{"compound": "Ca-Nb co-doped m-ZrO2 (P21/c), 3.12 cat% Ca and 6.25 cat% Nb", "system": "zero pressure, one Zr29Nb2CaO64 SQS", "method": "DFT-PBEsol", "average low-frequency dielectric constant at constant strain": 21.5, "lowest principal clamped static permittivity ε^S": 17.3, "middle eigenvalue of the static dielectric tensor at fixed strain": 22.6, "largest principal static ε_r at constant strain": 24.7}
{"compound": "TiO2 in the anatase structure with Ti-site substitution of 2 Te per 8 f.u.", "system": "one special quasirandom structure, unstressed, P-1, a ≤ b in the ideal anatase setting, single-domain constant-strain response at 0 K", "method": "r²SCAN+rVV10 with PBEsol's Born charges and ε∞", "remark": "this method missed its lab check", "average total (electronic + ionic) dielectric constant": 38.7, "ε_a(0)": 24.6, "total (electronic + ionic) dielectric constant along b": 42.5, "zero-frequency relative permittivity for E ∥ c": 49.0}
{"compound": "Ruddlesden-Popper Ca2HfO4", "system": "(001) film at -2% biaxial strain, space group Pbca, the ideal Ruddlesden-Popper cell's axes a ≤ b, single domain at 0 K and fixed strain", "method": "DFT-PBEsol", "remark": "not checked against measurements", "average total (electronic + ionic) dielectric constant": 18.9, "zero-frequency dielectric constant for E ⊥ film plane": 15.6, "ε_a(0)": 20.6, "total (electronic + ionic) dielectric constant along b": 20.6, "zero-frequency relative permittivity for E ∥ c": 15.6}
{"compound": "tetragonal (P42/nmc) ZrO2 with Yb on 18.8% of the cation sites and compensating vacancies on 4.69% of the O sites", "system": "stress-free, one quasi-random Zr26Yb6O61 cell", "method": "r²SCAN+rVV10", "remark": "this method missed its lab check; nearer to cubic than to tetragonal", "average low-frequency dielectric constant at constant strain": 32.3, "lowest principal clamped static permittivity ε^S": 29.8, "middle eigenvalue of the static dielectric tensor at fixed strain": 31.8, "largest principal static ε_r at constant strain": 35.2}
{"compound": "perovskite phase of BaTiO3", "system": "(001) film at +1% biaxial strain, space group Amm2, pseudocubic axes a ≤ b, single domain at 0 K and fixed strain", "method": "r²SCAN+rVV10 with PBEsol's Born charges and ε∞", "remark": "this method missed its lab check; a very soft mode makes the permittivity uncertain normal to the film; functionals disagree over twofold along one direction; the cell is polar, so this may be a frozen ferroelectric's response", "average total (electronic + ionic) dielectric constant": 482, "zero-frequency dielectric constant for E ⊥ film plane": 1380, "ε_a(0)": 32.5, "total (electronic + ionic) dielectric constant along b": 32.5, "zero-frequency relative permittivity for E ∥ c": 1380}
{"compound": "polar orthorhombic (Pca21) HfO2 with Ba on 3.12% of the cation sites and compensating vacancies on 1.56% of the O sites", "system": "(111) thin film under 0% biaxial strain, one quasirandom Hf31BaO63 supercell", "method": "DFT (r2SCAN)", "remark": "not checked against measurements", "average low-frequency dielectric constant at constant strain": 22.0, "κ along the surface normal of the film (static, fixed strain)": 22.2, "average high-frequency dielectric constant ε_∞": 4.69, "long-axis (a) static dielectric constant, strain-clamped": 19.8, "strain-clamped static dielectric constant ε_bb": 23.2, "static dielectric tensor component ε_33 at fixed strain, with 3 along the polar axis c": 22.9}
{"compound": "TiO2 in the anatase structure with Ti-site substitution of 1 Sn per 8 f.u.", "system": "single-domain P-42m film, (001) orientation, biaxial strain of -2%, a ≤ b along the ideal anatase axes, fixed cell at 0 K", "method": "r²SCAN+rVV10 with PBEsol's Born charges and ε∞", "remark": "this method missed its lab check; its symmetry isn't settled", "average total (electronic + ionic) dielectric constant": 31.7, "zero-frequency dielectric constant for E ⊥ film plane": 23.0, "ε_a(0)": 36.0, "total (electronic + ionic) dielectric constant along b": 36.0, "zero-frequency relative permittivity for E ∥ c": 23.0}
{"compound": "perovskite SrTiO3 with 3 Ba for Sr in 4 formula units", "system": "lowest arrangement found, (111) film at +2% biaxial strain, space group Pm, pseudocubic axes a ≤ b ≤ c, single domain at 0 K and fixed strain", "method": "DFT-PBEsol", "remark": "the same calculation in r2SCAN+rVV10 missed its lab check; for one orientation of the dopants; the cell is polar, so this may be a frozen ferroelectric's response; omits the quantum motion that keeps real SrTiO3 non-polar", "average total (electronic + ionic) dielectric constant": 47.5, "zero-frequency dielectric constant for E ⊥ film plane": 45.7, "ε_a(0)": 44.4, "total (electronic + ionic) dielectric constant along b": 49.0, "zero-frequency relative permittivity for E ∥ c": 49.0}